Computed values

Q: What does HSE06 hybrid DFT give for Ba2NiAg3Si2 (P3m1) (at 6 GPa)?
A: The DOS near E_F (about ±0.2 eV) is 0.308 states/eV per atom.